Crystal; System; Theory; Remark; Quadrupole coupling C_Q of ¹⁷O [MHz]
amorphous InGaZnO4 of low density (4.75 g/cm³); O atom (bonded to 1 In, 1 Ga and 1 Zn at 1.86 to 2.09 Å), defect-free, quenched sample 8; r2SCAN with semicore states; "such values missed their lab check; a learned potential made the glass"; 5.12